SCAN run on C2H5O3Re (P21/c), under an applied pressure of 6 GPa finished: mean electron mass = 3.15 electron masses
r2SCAN+D3(BJ) run on C14H14Cl2N2O4Pt (C2/c), at 3 GPa finished: mean electron mass = 3.17 electron masses
r2SCAN-L run on CaMg5Se6 (C2/m), -0.8% biaxial strain in the (100) plane finished: mean electron mass = 0.37 electron masses
DFT-r2SCAN run on La1 O6 Sc3 (Imm2), +1% equibiaxial strain in (010) finished: mean electron mass = 2.10 electron masses
MS-B86bl run on Ca1 H1 P1 Zn1 (R-3m) finished: mean electron mass = 0.42 electron masses
PBEsol+D3(BJ) run on bcc argon (Im-3m) finished: mean electron mass = 0.58 electron masses [expt.: Ar (solid, Fm-3m): electron mass 0.45 m_e (from Wannier series of methyl iodide impurity, impurity absorption spectra)]
r2SCAN+D3(BJ) run on carbon diselenide (CSe2) (P42/mnm), under an applied pressure of 2 GPa finished: mean electron mass = 0.71 electron masses
DFT-PBEsol run on Cl1 Cs2 I3 Zn1 (Immm) finished: mean electron mass = 0.46 electron masses